Simulation summary

Ir(111) with a (2×2) O adlayer at quarter-monolayer coverage in fcc hollows, band of the C-H stretch of CH bonded to two C and Ru (the higher in wavenumber of 2 such; 7 modes per cell) at the reacting site after the step Ru(EtCp)2 → C14H17Ru* + H* (Ru(EtCp)2 dissociates at a C-H bond of an ethyl's CH3), A<sub>cell</sub> = 1.0 nm² by r2SCAN+rVV10 (remark: such values missed their lab check in r2SCAN+rVV10; the product may have lower forms) → intensity-weighted band centre (harmonic) 3223 cm-1, band position with Morse anharmonic correction 3097 cm-1, harmonic wavenumber after deuteration (H → D) 2394 cm-1